First-principles data

We ran r²SCAN on rhombohedral KPt2Se3 (R-3m, no. 166) (remark: doubtful) and found that its mean electronic relative permittivity is 8.870 and its long-wavelength refractive index (mean over directions) is 2.978.

When rhombohedral Ga2HfMgO6 (R3, no. 146) is calculated with AK13, the mean electronic relative permittivity is 3.705, the long-wavelength refractive index (mean over directions) is 1.925 and the birefringence (extraordinary less ordinary index) is -0.044.